BiPb2TaO6 (Fm-3m) by PBE -> lowest optical phonon at the zone centre (negative if imaginary) -207.9 cm⁻¹